We ran AK13 on Tl2SCl6 (Fm-3m) and found that its electron effective mass is 0.92 m0.

We ran r²SCAN on Fe4BiAs (Imma) and found that its total magnetic moment per atom is 1.8 μB per atom.

When WTiSi2 (Imm2) is calculated with GGA-PBEsol, the volume per atom is 14 Å³ per atom.

When LaSi5 (Immm) is calculated with GGA-PBEsol, the polycrystalline transverse sound velocity is 3.363 km s⁻¹ and the Debye temperature from elastic wave velocities is 425.1 K.

We ran HSE on MoTiSiGe3 (C2) ((010) in-plane biaxial strain of -2.25%) and found that its density of states within about 0.2 eV of the Fermi energy is 0.173 states/eV per atom, its strain energy E_s is 19.14 meV per atom and its half-trace of the in-plane stress tensor (compression negative) is -9.868 GPa.

When Co3Ag2Cu (C2/m) is calculated with r²SCAN, the total magnetic moment per atom is 0.9 μB per atom.

We ran OFR2 on In4SnGeS2 (I-4) and found that its energy relative to the composition-weighted average of In2SnS and In2GeS in their I-42d forms is 7.291 meV per atom.

When ordered Zr0.5Ti0.5O2 (C2) ((001) in-plane biaxial strain of -1.5%) is calculated with PET-MAD-S 1.6 (machine-learned potential), the strain energy E_s is 3.710 meV per atom and the half-trace of the in-plane stress tensor (compression negative) is -3.132 GPa.

When barium aluminum niobate (Ba2AlNbO6) (Fm-3m) (with the lattice vectors of Ba2AlBiO6) is calculated with G0W0+BSE, the binding energy of the lowest zero-momentum exciton is 1.047 eV and the real part of the complex refractive index at 589 nm with excitonic effects is 2.117.

When ordered Sr0.75Ca0.25O2 (P2) is calculated with SevenNet-0 (machine-learned potential), the polycrystalline transverse sound velocity is 2.825 km s⁻¹ and the Debye temperature from elastic wave velocities is 384.0 K.

When Hf2TaNb3N6 (R32) is calculated with r²SCAN, the volume per atom is 11 Å³ per atom.

We ran LAK on VRu2Si (Fm-3m) (at 10 GPa) (remark: not the ground state) and found that its calculated band gap is 0.0 eV.

When Ag2Au (I4/mmm) is calculated with RPA@r2SCAN, the formation energy is 0.0 eV atom⁻¹.

When Au5ZnAl2 (Cmmm) is calculated with GGA-PBEsol (remark: without LO-TO splitting), the highest-frequency Γ mode without LO–TO splitting is 220 cm-1.

We ran mBEEF on RhCu2Al3 (P-3m1) and found that its volume per atom is 13 Å³ per atom.

We ran r²SCAN on RhNiCuAl3 (Amm2) and found that its density of states within about 0.2 eV of the Fermi energy is 0.342 states/eV per atom, its ħω_p (directional average) is 5.702 eV and its orientationally averaged ρλ figure of merit is 11.16 10⁻¹⁶ Ω m².